Simulation summary

ordered Ca₃BiAs₀.₅P₀.₅ in P2₁/c, no. 14 was studied in r2SCAN+rVV10, where its avg. on-site spring constant k of Ca equals 68 N/m, its avg. on-site spring constant k of Bi equals 60 N/m, its avg. on-site spring constant k of As equals 114 N/m and its avg. on-site spring constant k of P equals 116 N/m.